At the PET-OMat-S (machine-learned potential) level, MnRhCoZn [F$\bar{4}$3m] (remark: without LO-TO splitting) shows a highest zone-center phonon frequency of 236 cm⁻¹. According to PBEsol, a film, in (11$\bar{2}$0) orientation, of Cs$_{2}$KI$_{3}$ (about 10 Å thick ({110} on the underlying cubic axes), with Na for the outermost Cs) has an ionization potential of 5.44 eV. At the PBEsol+DMFT level, MgCu2-type ScNi$_{2}$ shows a largest lasting moment of a d shell in the paramagnet of 0.057 μB and a largest instantaneous moment of a d shell of 1.017 μB. According to PBEsol+SOC, tetragonal HoRu₂Si₂(100) [No. 139] (thickness t = 4.1 Å) has a surface energy of 2.32 J/m². At the HSE06+D3 level, a freestanding sheet of ZnPSeS$_{2}$ [C2/m] (1 layer) shows a calculated smallest direct gap of 3.358 eV. According to optB86b-vdW, a ruthenium dopant on an indium site in Ni$_{3}$In [Pm$\bar{3}$m] (12.5% Ru) has a density of states within about 0.4 eV of the Fermi level of 1.176 states/eV per atom, a net spin moment of the cell of 0.012 μB and a largest spin moment on one atom of 0.001 μB. At the SevenNet-0 (machine-learned potential) level, Ti4Fe4CoIr3In4 [P-43m] shows a formation energy of -0.35 eV per atom. At the SCAN+rVV10 level, Mg substituting for Cu in CuAl2O4 [I41/amd] (1 in 4) shows a density of states within about 0.4 eV of the Fermi level of 0.292 states/eV per atom, a spin polarisation near the Fermi level of -97.99 %, a net spin moment of the cell of 3 μB and a largest spin moment on one atom of 0.705 μB. According to HSE06, LaNiAgSi2 [P4/nmm] has a density of states within about 0.4 eV of the Fermi level of 0.281 states/eV per atom. According to r²SCAN+SOC, Y$_{2}$Au$_{3}$Al$_{4}$Sn [C222] has a density of states within about 0.4 eV of the Fermi level of 0.292 states/eV per atom. At the HSE06 level, the (010) SrAu$_{2}$SiSe$_{4}$ surface [I222] (7.7 Å film) shows an ionization potential of 6.13 eV. According to LDA, Co$_{3}$Ni$_{3}$Cu [P6$_{3}$/m] has a density of states within about 0.4 eV of the Fermi level of 1.233 states/eV per atom, a spin polarisation near the Fermi level of -64.36 % and a largest spin moment on one atom of 1.566 μB. At the HISS level, the (100) MoPt$_{4}$ surface [I4/m] (15.5 Å film) (remark: doubtful: it includes the strain energy of another functional's geometry) shows a surface energy of 2.73 J/m². At the r²SCAN level, a neutral vacant indium site (site 1 of 5) in In$_{5}$GaAs$_{6}$ [P3m1] (36-atom cell) shows a calculated gap between filled and empty levels of 0.000 eV. According to r²SCAN, the (11-20) surface of MgBeZnTe3 [P3m1] (8.5 Å film) has an electron affinity of 3.03 eV. According to r²SCAN, the (100) surface of LaRuIrB2 [I-4m2] (5.9 Å film) has a surface energy of 2.21 J/m².